PaScOs2 [Fm-3m]
functional: r2SCAN meta-GGA
calculated density: 14.56 g/cm3
ΔE vs. competing phases: 128 meV per atom
atomisation energy per atom: 7.03 eV atom⁻¹
density of states at the Fermi level: 0.77 per eV per atom

AlHoSiO [P4/nmm]
functional: r2SCAN meta-GGA
calculated density: 5.70 g/cm3

NaGaCl4 [I-42m]
functional: r2SCAN+rVV10
calculated density: 2.51 g/cm3
ΔE vs. competing phases: 21 meV per atom
atomisation energy per atom: 3.24 eV atom⁻¹

Cd2La3C [P4132]
functional: r2SCAN meta-GGA
calculated density: 6.98 g/cm3
ΔE vs. competing phases: 93 meV per atom
atomisation energy per atom: 3.84 eV atom⁻¹
density of states at the Fermi level: 0.70 per eV per atom

CaNH2Br [Imma]
functional: r2SCAN meta-GGA
calculated density: 2.62 g/cm3
ΔE vs. competing phases: -37 meV per atom
atomisation energy per atom: 3.78 eV atom⁻¹

BeTiSi [P4/nmm]
functional: r2SCAN meta-GGA
calculated density: 3.74 g/cm3
ΔE vs. competing phases: 76 meV per atom
atomisation energy per atom: 4.90 eV atom⁻¹
density of states at the Fermi level: 0.27 per eV per atom

1T-ZrS2 [P-3m1]
functional: r2SCAN+rVV10
calculated density: 3.76 g/cm3
atomisation energy per atom: 5.84 eV atom⁻¹
measured: density 3.82 g/cm³ (hexagonal, theoretical density), cohesive energy 5.98 eV per atom (heats of formation)

Fe2KAs2 [I4/mmm]
functional: r2SCAN meta-GGA
calculated density: 4.61 g/cm3
atomisation energy per atom: 3.55 eV atom⁻¹
density of states at the Fermi level: 0.39 per eV per atom

BeKSb [P-6m2]
functional: r2SCAN meta-GGA
calculated density: 3.39 g/cm3
ΔE vs. competing phases: 28 meV per atom
atomisation energy per atom: 2.76 eV atom⁻¹

LiCaSb [Pnma]
functional: r2SCAN+rVV10
calculated density: 3.85 g/cm3
ΔE vs. competing phases: -99 meV per atom
atomisation energy per atom: 3.32 eV atom⁻¹

SnRbF3 [R3m]
functional: r2SCAN meta-GGA
calculated density: 3.34 g/cm3
ΔE vs. competing phases: 66 meV per atom
atomisation energy per atom: 3.97 eV atom⁻¹

AgCs2F3 [Immm]
functional: r2SCAN+rVV10
calculated density: 5.28 g/cm3
ΔE vs. competing phases: 31 meV per atom
atomisation energy per atom: 3.56 eV atom⁻¹